Simulation summary

## Au2AgZn4 (R-3m), (10-11) surface, 11.1 Å film
HSEsol results
electronic DOS in a window of about ±0.2 eV centered on the Fermi energy: 0.253 states/eV per atom